Relaxed structures from a DFT study of Fe on Mo's site beside a vacancy of Te in free-standing monolayer 2H-MoTe2

They can include metastable forms and reference structures, such as a clean host or a free molecule. Learned potentials proposed many of the starting structures, and made any amorphous part.

A slab (FeMo35Te71, charge +2, net moment 2 μB), relaxed in HSE06:
107
Lattice="21.0747 0 0 -10.5374 18.2512 0 0 0 20" pbc="T T F"
Te -1.711 5.145 8.11
Te 1.716 5.144 8.109
Te -6.925 14.112 8.136
Te 6.93 14.113 8.137
Te 6.985 2.046 8.217
Te 10.54 2.05 8.198
Te 14.093 2.047 8.219
Te 5.242 5.088 8.202
Te 8.771 5.067 8.22
Te 12.307 5.068 8.218
Te 15.836 5.089 8.202
Te -3.507 8.116 8.216
Te 3.51 8.116 8.217
Te 7.025 8.101 8.198
Te 10.539 8.102 8.214
Te 14.052 8.101 8.199
Te 0.002 8.157 8.213
Te -5.249 11.125 8.211
Te 5.252 11.125 8.211
Te 8.772 11.134 8.209
Te 12.305 11.134 8.209
Te -1.748 11.17 8.203
Te 1.75 11.17 8.203
Te -3.489 14.196 8.222
Te 0.002 14.212 8.199
Te 3.492 14.196 8.223
Te -8.645 17.137 8.211
Te 8.649 17.138 8.211
Te -5.226 17.208 8.151
Te 5.232 17.209 8.153
Te -1.756 17.267 8.223
Te 1.76 17.266 8.221
Te 3.356 2.077 8.319
Te 17.721 2.081 8.316
Te 10.539 14.199 8.292
Mo 6.977 0.001 10
Mo 10.541 0.046 10
Mo 14.099 -0.001 10
Te 0.003 1.326 9.999
Mo 8.774 3.03 10
Mo 12.304 3.032 10
Mo 5.243 3.101 10
Mo 15.838 3.104 10
Mo -1.497 3.368 10
Mo 1.5 3.369 10
Mo -3.458 6.073 10
Mo 0.003 6.1 10
Mo 3.461 6.072 10
Mo 6.997 6.091 10
Mo 10.54 6.079 10
Mo 14.08 6.09 10
Mo 5.278 9.105 10
Mo 8.769 9.111 10
Mo 12.308 9.112 10
Mo 15.8 9.104 10
Mo -1.757 9.15 10
Mo 1.76 9.15 10
Mo 10.539 12.115 10
Mo -7.001 12.155 10
Mo -3.501 12.158 10
Mo 0.002 12.188 10
Mo 3.504 12.157 10
Mo 7.003 12.155 10
Mo -8.546 15.093 10
Mo 8.552 15.095 10
Mo -5.277 15.206 10
Mo -1.737 15.225 10
Mo 1.739 15.227 10
Mo 5.281 15.205 10
Fe 10.539 16.936 10
Mo -6.896 18.187 10
Mo 6.902 18.195 10
Te 3.356 2.077 11.681
Te 17.721 2.081 11.684
Te 10.539 14.199 11.708
Te 6.985 2.046 11.783
Te 10.54 2.05 11.802
Te 14.093 2.047 11.781
Te 5.242 5.088 11.798
Te 8.771 5.067 11.78
Te 12.307 5.068 11.782
Te 15.836 5.089 11.798
Te -3.507 8.116 11.784
Te 3.51 8.116 11.783
Te 7.025 8.101 11.802
Te 10.539 8.102 11.786
Te 14.052 8.101 11.801
Te 0.002 8.157 11.787
Te -5.249 11.125 11.789
Te 5.252 11.125 11.789
Te 8.773 11.134 11.79
Te 12.305 11.134 11.791
Te -1.748 11.17 11.797
Te 1.75 11.17 11.797
Te -3.489 14.196 11.778
Te 0.002 14.212 11.801
Te 3.492 14.196 11.777
Te -8.644 17.137 11.789
Te 8.648 17.138 11.789
Te -5.226 17.208 11.849
Te 5.232 17.21 11.847
Te -1.756 17.267 11.777
Te 1.76 17.266 11.779
Te -1.711 5.144 11.89
Te 1.716 5.144 11.891
Te -6.925 14.112 11.864
Te 6.93 14.113 11.863

A slab (FeMo35Te71, charge +1, net moment 1 μB), relaxed in HSE06:
107
Lattice="21.0747 0 0 -10.5374 18.2512 0 0 0 20" pbc="T T F"
Te 3.601 2.023 8.107
Te 17.472 2.026 8.131
Te -1.773 5.072 8.107
Te 1.753 5.066 8.112
Te 7.077 2.026 8.176
Te 10.538 2.045 8.22
Te 14.006 2.038 8.198
Te 8.782 5.089 8.201
Te 12.285 5.094 8.199
Te -3.521 8.131 8.185
Te 3.507 8.132 8.176
Te 7.025 8.129 8.189
Te 10.53 8.14 8.237
Te 14.035 8.136 8.195
Te -1.75 11.145 8.193
Te 1.744 11.149 8.19
Te 5.255 11.147 8.241
Te -5.264 11.154 8.235
Te 8.777 11.186 8.204
Te 12.29 11.189 8.203
Te -6.969 14.185 8.164
Te -3.49 14.186 8.206
Te -0.001 14.184 8.223
Te 3.487 14.189 8.207
Te 6.963 14.179 8.161
Te -5.199 17.224 8.2
Te -1.734 17.238 8.205
Te 1.739 17.239 8.2
Te 5.205 17.223 8.205
Te -8.673 17.286 8.222
Te 8.67 17.269 8.212
Te 5.241 5.076 8.303
Te 15.809 5.098 8.267
Te -0.001 8.049 8.301
Te 10.535 14.275 8.292
Mo 7.066 0.023 10
Mo 10.543 0.001 10
Mo 14.01 0.011 10
Mo 3.677 0.093 10
Mo 17.424 0.08 10
Te 0.013 1.814 10
Mo 5.325 2.926 10
Mo 15.762 3.003 10
Mo 8.771 3.058 10
Mo 12.29 3.071 10
Mo 2.176 3.235 10
Mo 18.946 3.248 10
Mo -0.01 5.882 10
Mo -3.432 6.138 10
Mo 7.063 6.134 10
Mo 10.535 6.081 10
Mo 14.011 6.13 10
Mo 3.376 6.155 10
Mo -1.814 9.143 10
Mo 5.262 9.084 10
Mo 15.799 9.101 10
Mo 1.813 9.151 10
Mo 8.745 9.166 10
Mo 12.311 9.17 10
Mo -0.002 12.136 10
Mo -7.031 12.203 10
Mo -3.479 12.17 10
Mo 3.468 12.172 10
Mo 7.026 12.201 10
Mo 10.535 12.175 10
Mo -8.611 15.237 10
Mo -5.25 15.19 10
Mo -1.756 15.216 10
Mo 1.753 15.222 10
Mo 5.252 15.188 10
Mo 8.603 15.227 10
Fe 10.532 17.356 10.001
Te 5.241 5.076 11.697
Te 15.809 5.098 11.732
Te -0.001 8.049 11.699
Te 10.535 14.275 11.709
Te 7.077 2.026 11.824
Te 10.538 2.045 11.78
Te 14.006 2.038 11.802
Te 8.782 5.089 11.798
Te 12.285 5.094 11.801
Te -3.521 8.131 11.815
Te 3.507 8.132 11.824
Te 7.025 8.129 11.811
Te 10.53 8.14 11.763
Te 14.036 8.136 11.805
Te -1.75 11.145 11.807
Te 1.744 11.149 11.81
Te 5.255 11.147 11.759
Te -5.264 11.154 11.765
Te 8.777 11.186 11.796
Te 12.29 11.189 11.797
Te -6.969 14.185 11.836
Te -3.49 14.186 11.794
Te -0.001 14.184 11.777
Te 3.487 14.189 11.793
Te 6.963 14.179 11.839
Te -5.199 17.224 11.8
Te -1.734 17.238 11.795
Te 1.739 17.239 11.8
Te 5.205 17.223 11.795
Te -8.673 17.285 11.779
Te 8.67 17.269 11.789
Te 3.601 2.023 11.892
Te 17.472 2.026 11.869
Te -1.773 5.072 11.893
Te 1.753 5.066 11.888

A slab (FeMo35Te71, net moment 2 μB), relaxed in HSE06:
107
Lattice="21.0747 0 0 -10.5374 18.2512 0 0 0 20" pbc="T T F"
Te 3.586 2 8.133
Te 17.505 2.001 8.122
Te -1.748 5.092 8.097
Te 1.771 5.105 8.102
Te -6.976 14.162 8.15
Te 7.064 2.014 8.191
Te 10.539 2.024 8.23
Te 14.012 2.004 8.169
Te 8.781 5.069 8.196
Te 12.296 5.064 8.203
Te -3.511 8.132 8.175
Te 3.517 8.147 8.167
Te 7.028 8.109 8.193
Te 10.539 8.112 8.246
Te 14.05 8.106 8.187
Te -1.748 11.15 8.186
Te 5.259 11.141 8.243
Te 1.748 11.154 8.188
Te 8.775 11.156 8.2
Te 12.295 11.155 8.203
Te -3.495 14.183 8.205
Te -0.001 14.181 8.23
Te 3.492 14.18 8.201
Te 6.963 14.154 8.151
Te -8.749 17.236 8.222
Te -5.236 17.214 8.234
Te -1.741 17.225 8.196
Te 1.748 17.226 8.205
Te 5.232 17.208 8.217
Te 8.721 17.214 8.211
Te 5.237 5.072 8.299
Te 15.842 5.054 8.309
Te 0.004 8.067 8.31
Te -5.261 11.139 8.25
Te 10.534 14.226 8.295
Mo 3.575 0.045 10
Mo 7.08 -0.001 10
Mo 14.024 0.01 10
Mo 17.468 0.041 10.001
Te 0.004 1.932 10.002
Mo 5.308 2.943 9.999
Mo 15.75 2.901 10
Mo 12.32 3.034 9.999
Mo 8.775 3.054 9.999
Mo 2.156 3.3 10
Mo 18.895 3.288 10
Mo -0.003 5.899 10
Mo 10.536 6.046 9.999
Mo 7.068 6.112 9.999
Mo 14.015 6.115 10
Mo -3.371 6.159 10
Mo 3.399 6.19 9.999
Mo 5.266 9.082 10
Mo 8.747 9.146 10
Mo 12.335 9.139 10
Mo 15.805 9.068 10
Mo -1.822 9.16 10
Mo 1.829 9.163 10
Mo -0.002 12.128 10
Mo 10.533 12.123 10.001
Mo -3.464 12.169 10
Mo 3.47 12.172 10
Mo 7.033 12.184 10.001
Mo 14.032 12.189 10
Mo -5.265 15.15 10
Mo -8.611 15.179 10.001
Mo -1.762 15.216 10
Mo 1.767 15.208 10
Mo 5.254 15.16 10.001
Mo 8.596 15.168 10.001
Fe 10.511 17.585 10.001
Mo 0 18.224 10
Te 5.237 5.072 11.699
Te 15.842 5.054 11.69
Te 0.004 8.068 11.69
Te 10.534 14.226 11.707
Te 7.064 2.014 11.808
Te 10.538 2.024 11.769
Te 14.012 2.005 11.83
Te 8.781 5.069 11.803
Te 12.296 5.064 11.796
Te -3.511 8.132 11.825
Te 3.517 8.147 11.832
Te 7.028 8.109 11.806
Te 10.539 8.112 11.754
Te 14.05 8.106 11.813
Te -5.261 11.139 11.75
Te -1.748 11.149 11.814
Te 5.258 11.14 11.757
Te 1.747 11.153 11.811
Te 8.775 11.156 11.801
Te 12.295 11.155 11.798
Te -3.495 14.183 11.796
Te -0.001 14.181 11.77
Te 3.492 14.18 11.8
Te -8.748 17.236 11.78
Te -5.235 17.214 11.766
Te -1.74 17.226 11.804
Te 1.748 17.226 11.795
Te 5.231 17.208 11.784
Te 8.72 17.215 11.792
Te 3.586 2.001 11.866
Te 17.505 2.002 11.879
Te -1.748 5.093 11.903
Te 1.772 5.105 11.897
Te -6.975 14.161 11.851
Te 6.963 14.154 11.85

A slab (FeMo35Te71, net moment 4 μB), relaxed in HSE06:
107
Lattice="21.0747 0 0 -10.5374 18.2512 0 0 0 20" pbc="T T F"
Te 3.594 2.009 8.144
Te 17.489 2.013 8.136
Te -1.762 5.083 8.108
Te 1.766 5.094 8.118
Te 7.062 2.025 8.198
Te 10.535 2.037 8.222
Te 14.012 2.03 8.199
Te 8.778 5.083 8.2
Te 12.286 5.084 8.202
Te -3.517 8.133 8.184
Te 7.025 8.126 8.197
Te 10.532 8.132 8.238
Te 14.04 8.124 8.196
Te 3.513 8.152 8.171
Te -1.748 11.149 8.191
Te -5.262 11.151 8.24
Te 1.747 11.158 8.191
Te 5.258 11.154 8.238
Te 8.776 11.179 8.205
Te 12.291 11.176 8.207
Te -6.97 14.174 8.161
Te -3.49 14.186 8.208
Te -0.001 14.186 8.223
Te 3.489 14.191 8.207
Te 6.967 14.175 8.163
Te -5.21 17.213 8.211
Te -1.737 17.234 8.198
Te 1.736 17.236 8.2
Te 5.201 17.216 8.209
Te -8.694 17.257 8.217
Te 8.671 17.254 8.228
Te 5.237 5.088 8.288
Te 15.82 5.087 8.273
Te 0.003 8.066 8.297
Te 10.541 14.257 8.297
Mo 3.632 0.038 10.003
Mo 7.077 -0.002 10
Mo 14.004 0.005 10.001
Mo 17.422 0.059 10.004
Te 0.01 1.776 10.008
Mo 5.307 2.973 9.999
Mo 15.772 2.986 10
Mo 8.78 3.062 9.999
Mo 12.294 3.06 9.999
Mo 2.113 3.259 10
Mo 18.955 3.256 10.001
Mo -0.012 5.914 10
Mo -3.425 6.146 9.999
Mo 7.057 6.124 9.999
Mo 10.532 6.075 9.999
Mo 14.015 6.12 9.999
Mo 3.405 6.189 9.999
Mo 5.262 9.101 9.999
Mo 15.802 9.095 9.999
Mo -1.811 9.152 9.999
Mo 1.817 9.163 9.999
Mo 8.75 9.163 10
Mo 12.316 9.158 10
Mo -0.002 12.141 9.999
Mo -7.035 12.198 10.002
Mo -3.472 12.169 10
Mo 3.473 12.178 10
Mo 7.028 12.198 10.002
Mo 10.532 12.157 10.003
Mo -8.605 15.213 10.005
Mo -5.256 15.168 10.002
Mo -1.753 15.219 9.999
Mo 1.755 15.22 10
Mo 5.251 15.181 10.002
Mo 8.609 15.208 10.005
Fe 10.539 17.372 10.008
Mo 0 18.241 9.999
Te 5.236 5.088 11.709
Te 15.821 5.088 11.726
Te 0.003 8.066 11.701
Te 10.541 14.256 11.711
Te 7.063 2.026 11.8
Te 10.534 2.037 11.776
Te 14.011 2.031 11.801
Te 8.777 5.083 11.797
Te 12.286 5.084 11.796
Te -3.516 8.134 11.814
Te 7.024 8.125 11.802
Te 10.532 8.131 11.762
Te 14.041 8.124 11.803
Te 3.512 8.151 11.826
Te -5.261 11.15 11.761
Te -1.748 11.149 11.807
Te 1.746 11.157 11.808
Te 5.256 11.153 11.763
Te 8.775 11.177 11.799
Te 12.292 11.175 11.797
Te -6.967 14.172 11.844
Te -3.488 14.185 11.792
Te -0.001 14.186 11.775
Te 3.486 14.19 11.794
Te 6.964 14.173 11.843
Te -5.207 17.213 11.791
Te -1.736 17.234 11.8
Te 1.734 17.236 11.8
Te 5.198 17.216 11.796
Te -8.691 17.256 11.794
Te 8.668 17.253 11.785
Te 3.595 2.012 11.858
Te 17.488 2.016 11.868
Te -1.762 5.085 11.892
Te 1.766 5.095 11.881

A slab (FeMo35Te71, charge -1, net moment 3 μB), relaxed in HSE06:
107
Lattice="21.0747 0 0 -10.5374 18.2512 0 0 0 20" pbc="T T F"
Te -1.765 5.094 8.12
Te 1.765 5.093 8.12
Te 3.584 2 8.154
Te 7.059 2.013 8.203
Te 10.537 2.025 8.222
Te 14.016 2.013 8.203
Te 17.491 1.999 8.154
Te 8.78 5.07 8.206
Te 12.295 5.07 8.206
Te -3.513 8.142 8.177
Te 3.513 8.142 8.177
Te 7.027 8.114 8.2
Te 10.537 8.119 8.239
Te 14.047 8.114 8.2
Te -5.256 11.142 8.236
Te -1.746 11.149 8.191
Te 1.745 11.149 8.191
Te 5.256 11.142 8.236
Te 8.778 11.168 8.207
Te 12.296 11.168 8.207
Te -6.961 14.16 8.158
Te -3.486 14.177 8.21
Te 0 14.177 8.221
Te 3.486 14.177 8.21
Te 6.96 14.16 8.158
Te -8.669 17.244 8.228
Te -5.192 17.194 8.189
Te -1.733 17.223 8.201
Te 1.733 17.223 8.201
Te 5.192 17.194 8.189
Te 8.668 17.243 8.227
Te 5.238 5.077 8.284
Te 15.837 5.077 8.284
Te 0 8.069 8.297
Te 10.537 14.251 8.294
Mo 3.684 0.007 9.999
Mo 17.391 0.005 9.999
Te 0 1.71 9.998
Mo 5.307 2.972 10
Mo 8.782 3.045 10
Mo 12.293 3.045 10
Mo 15.767 2.972 10
Mo 2.081 3.248 10
Mo 18.993 3.249 10
Mo 0 5.926 10
Mo 7.055 6.111 10
Mo 10.537 6.064 10
Mo 14.02 6.112 10
Mo -3.415 6.177 10
Mo 3.415 6.177 10
Mo 5.265 9.093 10
Mo 8.756 9.149 10
Mo 12.319 9.149 10
Mo 15.81 9.093 10
Mo -1.814 9.158 10
Mo 1.814 9.158 10
Mo 0 12.137 10
Mo -7.023 12.185 10
Mo -3.472 12.162 10
Mo 3.471 12.161 10
Mo 7.022 12.184 10
Mo 10.537 12.152 9.999
Mo -8.596 15.186 9.999
Mo -5.25 15.165 10
Mo -1.748 15.207 10
Mo 1.748 15.206 10
Mo 5.249 15.165 10
Mo 8.595 15.186 9.999
Fe 10.536 17.284 9.999
Mo -3.463 18.23 10
Mo 0 18.231 10
Mo 3.463 18.23 10
Te 5.238 5.077 11.716
Te 15.837 5.077 11.716
Te 0 8.069 11.703
Te 10.537 14.252 11.705
Te 3.584 2 11.846
Te 7.059 2.013 11.797
Te 10.537 2.025 11.778
Te 14.016 2.013 11.797
Te 17.491 1.999 11.845
Te 8.78 5.07 11.794
Te 12.295 5.07 11.794
Te -3.513 8.142 11.823
Te 3.513 8.142 11.823
Te 7.028 8.114 11.8
Te 10.537 8.12 11.761
Te 14.047 8.114 11.8
Te -5.257 11.142 11.763
Te -1.746 11.149 11.809
Te 1.746 11.149 11.809
Te 5.256 11.142 11.763
Te 8.778 11.168 11.792
Te 12.296 11.168 11.792
Te -6.961 14.16 11.841
Te -3.486 14.177 11.79
Te 0 14.177 11.779
Te 3.486 14.177 11.79
Te 6.961 14.16 11.841
Te -8.669 17.244 11.77
Te -5.192 17.194 11.81
Te -1.734 17.223 11.799
Te 1.734 17.223 11.799
Te 5.192 17.194 11.811
Te 8.669 17.243 11.771
Te -1.765 5.093 11.88
Te 1.765 5.093 11.88

A slab (FeMo35Te71, charge -1, net moment 3 μB), relaxed in HSE06:
107
Lattice="21.0747 0 0 -10.5374 18.2512 0 0 0 20" pbc="T T F"
Te 3.571 1.989 8.146
Te 17.504 1.989 8.146
Te -1.759 5.115 8.103
Te 1.76 5.116 8.102
Te -6.963 14.152 8.148
Te 6.963 14.152 8.149
Te 7.056 2.011 8.195
Te 10.537 2.021 8.235
Te 14.019 2.01 8.196
Te 8.778 5.065 8.206
Te 12.297 5.064 8.207
Te -3.514 8.15 8.172
Te 7.024 8.105 8.2
Te 14.051 8.105 8.2
Te 3.514 8.151 8.173
Te -5.258 11.142 8.249
Te 5.258 11.143 8.25
Te -1.746 11.157 8.19
Te 1.747 11.157 8.19
Te 8.776 11.153 8.206
Te 12.298 11.153 8.206
Te -3.489 14.181 8.205
Te 0 14.183 8.233
Te 3.49 14.181 8.206
Te -8.734 17.213 8.214
Te -5.226 17.203 8.225
Te -1.741 17.224 8.201
Te 1.741 17.224 8.201
Te 5.227 17.203 8.227
Te 8.733 17.213 8.215
Te 5.227 5.068 8.301
Te 15.848 5.068 8.302
Te 0 8.082 8.309
Te 10.537 8.11 8.25
Te 10.537 14.224 8.301
Mo 3.588 0.011 9.998
Mo 17.488 0.012 10
Te 0 1.876 9.994
Mo 5.3 2.942 10.001
Mo 15.774 2.941 10.002
Mo 8.769 3.045 10.003
Mo 12.305 3.045 10.004
Mo 2.132 3.307 9.998
Mo 18.942 3.307 9.999
Mo 0 5.926 10
Mo 10.537 6.048 10.005
Mo 7.058 6.107 10.004
Mo 14.017 6.107 10.004
Mo -3.395 6.193 10.002
Mo 3.395 6.194 10.001
Mo 5.264 9.083 10.004
Mo 8.745 9.141 10.004
Mo 12.329 9.141 10.004
Mo 15.811 9.082 10.003
Mo -1.825 9.171 10.002
Mo 1.825 9.171 10.003
Mo 0 12.133 10.003
Mo 10.537 12.118 10.002
Mo -7.036 12.185 10.002
Mo -3.465 12.173 10.002
Mo 3.465 12.173 10.004
Mo 7.036 12.185 10.003
Mo -5.255 15.146 10.001
Mo 5.256 15.146 10.002
Mo -8.593 15.165 9.999
Mo -1.761 15.213 10.002
Mo 1.761 15.213 10.003
Mo 8.593 15.165 10
Fe 10.538 17.543 9.997
Mo -3.463 18.244 10.001
Mo 0 18.219 10.003
Mo 3.462 18.244 10.003
Te 5.226 5.067 11.703
Te 15.849 5.067 11.703
Te 0 8.08 11.695
Te 10.538 14.226 11.7
Te 7.054 2.01 11.808
Te 10.537 2.021 11.772
Te 14.021 2.01 11.81
Te 8.777 5.064 11.802
Te 12.297 5.064 11.802
Te -3.513 8.149 11.832
Te 3.513 8.149 11.833
Te 7.024 8.105 11.808
Te 10.537 8.111 11.758
Te 14.051 8.105 11.808
Te -5.258 11.143 11.756
Te 5.258 11.143 11.757
Te -1.747 11.156 11.815
Te 1.747 11.156 11.816
Te 8.777 11.155 11.801
Te 12.298 11.155 11.8
Te -3.491 14.182 11.799
Te 0 14.183 11.773
Te 3.49 14.182 11.8
Te -8.735 17.215 11.781
Te -5.229 17.203 11.775
Te -1.742 17.225 11.804
Te 1.742 17.225 11.805
Te 5.229 17.204 11.776
Te 8.736 17.215 11.783
Te 3.568 1.988 11.852
Te 17.507 1.989 11.854
Te -1.758 5.113 11.898
Te 1.758 5.113 11.897
Te -6.965 14.154 11.853
Te 6.965 14.154 11.855

A slab (FeMo35Te71, charge -2, net moment 2 μB), relaxed in HSE06:
107
Lattice="21.0747 0 0 -10.5374 18.2512 0 0 0 20" pbc="T T F"
Te 3.593 1.998 8.107
Te 17.493 1.982 8.144
Te -1.759 5.105 8.099
Te 1.757 5.076 8.116
Te 7.078 2.005 8.18
Te 10.541 2.014 8.242
Te 14.012 2.002 8.185
Te 8.784 5.065 8.199
Te 12.303 5.063 8.203
Te 3.509 8.136 8.165
Te 7.024 8.102 8.197
Te 14.055 8.108 8.197
Te -3.511 8.151 8.166
Te 1.745 11.148 8.186
Te -1.746 11.153 8.186
Te 8.779 11.16 8.204
Te 12.297 11.164 8.202
Te -6.974 14.175 8.154
Te -3.491 14.184 8.199
Te -0.001 14.177 8.238
Te 3.489 14.174 8.201
Te 6.966 14.156 8.154
Te -1.734 17.216 8.19
Te 1.742 17.215 8.196
Te 5.219 17.198 8.229
Te 8.721 17.225 8.213
Te -8.759 17.263 8.227
Te 5.227 5.051 8.32
Te 15.855 5.06 8.308
Te 0.003 8.063 8.318
Te 10.54 8.113 8.254
Te 5.255 11.136 8.253
Te -5.259 11.153 8.255
Te 10.542 14.243 8.304
Te -5.233 17.224 8.263
Mo 7.117 0.007 10.001
Mo 17.473 0.008 10
Mo 3.557 0.093 10
Te -0.007 1.925 9.996
Mo 5.328 2.896 10.001
Mo 15.75 2.922 10
Mo 12.312 3.042 10.001
Mo 8.769 3.051 10.001
Mo 2.209 3.262 10
Mo 18.896 3.319 9.999
Mo -0.002 5.903 10
Mo 10.542 6.041 10.001
Mo 7.074 6.107 10.001
Mo 14.017 6.112 10.001
Mo -3.388 6.207 10
Mo 3.381 6.193 10
Mo 5.259 9.069 10.001
Mo 8.743 9.148 10.001
Mo 15.813 9.084 10.001
Mo -1.828 9.172 10.001
Mo 1.833 9.168 10.001
Mo 12.335 9.151 10.001
Mo 0 12.122 10.001
Mo 10.539 12.129 10.001
Mo -7.045 12.201 10.001
Mo -3.455 12.182 10.001
Mo 3.457 12.169 10.001
Mo 7.037 12.184 10.001
Mo -5.253 15.133 10.001
Mo 5.248 15.137 10.001
Mo -8.601 15.211 10
Mo -1.768 15.215 10.001
Mo 1.767 15.208 10.001
Mo 8.599 15.175 10
Fe 10.511 17.582 10
Mo 0.002 18.198 10.001
Mo 3.449 18.242 10.001
Te 5.227 5.051 11.681
Te 15.855 5.06 11.692
Te 0.003 8.063 11.683
Te 10.54 8.113 11.747
Te 5.255 11.136 11.748
Te -5.259 11.153 11.746
Te 10.542 14.243 11.697
Te -5.234 17.224 11.738
Te 7.078 2.005 11.821
Te 10.541 2.014 11.759
Te 14.012 2.002 11.816
Te 8.784 5.065 11.803
Te 12.303 5.063 11.798
Te 3.509 8.136 11.836
Te 7.024 8.102 11.805
Te 14.055 8.108 11.804
Te -3.511 8.151 11.835
Te 1.745 11.148 11.815
Te -1.746 11.153 11.815
Te 8.779 11.16 11.797
Te 12.297 11.164 11.799
Te -6.974 14.176 11.847
Te -3.491 14.184 11.803
Te -0.001 14.177 11.764
Te 3.489 14.174 11.801
Te 6.966 14.156 11.847
Te -1.734 17.216 11.812
Te 1.742 17.215 11.806
Te 5.219 17.198 11.772
Te 8.722 17.225 11.787
Te -8.76 17.263 11.774
Te 3.592 1.998 11.893
Te 17.494 1.982 11.856
Te -1.759 5.104 11.901
Te 1.757 5.075 11.884

A slab (FeMo35Te71, charge +2, net moment 4 μB), relaxed in r2SCAN+rVV10:
107
Lattice="21.2375 0 0 -10.6187 18.3922 0 0 0 20" pbc="T T F"
Te 3.615 2.027 8.105
Te 17.644 2.018 8.089
Te -1.765 5.081 8.098
Te 1.785 5.097 8.122
Te 7.112 2.047 8.207
Te 10.622 2.047 8.19
Te 14.151 2.05 8.226
Te 5.308 5.121 8.237
Te 8.857 5.124 8.2
Te 12.38 5.125 8.206
Te 15.924 5.12 8.205
Te -3.548 8.15 8.213
Te 3.553 8.179 8.187
Te 7.09 8.189 8.194
Te 10.614 8.198 8.202
Te 14.144 8.187 8.19
Te -5.307 11.229 8.208
Te -1.764 11.209 8.193
Te 1.763 11.218 8.195
Te 5.304 11.234 8.209
Te 8.847 11.263 8.197
Te 12.384 11.26 8.205
Te -7.038 14.286 8.161
Te -3.521 14.283 8.21
Te -0.001 14.281 8.201
Te 3.517 14.286 8.205
Te 7.03 14.282 8.16
Te -5.261 17.347 8.194
Te 5.259 17.339 8.184
Te -8.771 17.411 8.222
Te -1.753 17.363 8.201
Te 1.758 17.363 8.203
Te 8.753 17.408 8.223
Te 0.011 8.107 8.254
Te 10.613 14.374 8.271
Mo 10.622 0.011 10
Mo 3.668 0.089 10
Mo 17.543 0.1 10
Te -0.003 1.798 10
Mo 5.316 3.033 10
Mo 8.875 3.075 10
Mo 12.369 3.072 10
Mo 15.976 3.075 10
Mo 2.149 3.233 10
Mo 19.063 3.26 10
Mo -0.013 5.966 10
Mo -3.499 6.067 10
Mo 14.166 6.148 10
Mo 3.485 6.154 10
Mo 7.096 6.156 10
Mo 10.617 6.157 10
Mo -1.782 9.174 10
Mo 1.806 9.182 10
Mo 5.316 9.186 10
Mo 8.845 9.222 10
Mo 12.39 9.206 10
Mo 15.907 9.18 10
Mo -3.521 12.231 10
Mo -0.004 12.231 10
Mo 3.522 12.245 10
Mo -7.074 12.279 10
Mo 7.074 12.279 10
Mo 10.61 12.27 10
Mo -8.703 15.349 10
Mo -5.308 15.301 10
Mo -1.754 15.319 10
Mo 1.756 15.316 10
Mo 5.301 15.304 10
Mo 8.688 15.348 10
Fe 10.607 17.517 10.001
Mo -3.518 18.385 10
Mo 3.539 18.371 10
Te 0.011 8.108 11.746
Te 10.614 14.374 11.73
Te 7.112 2.047 11.793
Te 10.622 2.046 11.81
Te 14.151 2.05 11.774
Te 5.308 5.121 11.763
Te 8.857 5.124 11.8
Te 12.38 5.124 11.794
Te 15.924 5.119 11.795
Te -3.548 8.15 11.787
Te 3.553 8.179 11.813
Te 7.089 8.19 11.805
Te 10.614 8.198 11.798
Te 14.144 8.186 11.81
Te -5.307 11.229 11.792
Te -1.764 11.209 11.808
Te 1.763 11.218 11.805
Te 5.304 11.234 11.791
Te 8.847 11.263 11.803
Te 12.384 11.26 11.795
Te -7.038 14.286 11.839
Te -3.52 14.283 11.79
Te -0.001 14.281 11.799
Te 3.517 14.286 11.795
Te 7.03 14.282 11.84
Te -5.261 17.347 11.807
Te 5.258 17.339 11.816
Te -8.77 17.411 11.779
Te -1.753 17.363 11.799
Te 1.758 17.363 11.797
Te 8.752 17.409 11.778
Te 3.615 2.027 11.895
Te 17.644 2.019 11.911
Te -1.765 5.081 11.902
Te 1.785 5.096 11.878
